Simulation summary

compound; space group; system; theory; substitution energy [eV]
Hf3TiN4; R-3m; C substituting for N (next to 6 Hf), 1 in 16; GGA-PBE; 1.2